Simulation summary

According to r2SCAN+rVV10 shifted to the HSE06 gap, AlAs3Rb6 (space group P21/m, monoclinic) has a refractive index n (λ → ∞) of 2.49, an ion-clamped dielectric constant of 6.21, a refractive index n (λ = 589 nm) of 3.00, a birefringence Δn at long wavelengths of 0.323, a birefringence at a wavelength of 589 nm of 0.502 and an E_onset (direct absorption, α = 1/μm) of 1.40 eV.
According to r2SCAN+rVV10 shifted to the HSE06 gap, C24H22I6S6 (space group P-1, triclinic) has a refractive index n (λ → ∞) of 2.42, an ion-clamped dielectric constant of 5.88, a birefringence Δn at long wavelengths of 0.968, a birefringence at a wavelength of 589 nm of 3.290, an E_onset (direct absorption, α = 1/μm) of 1.47 eV and a computed blueshift of the absorption onset from the bandgap of 0.02 eV.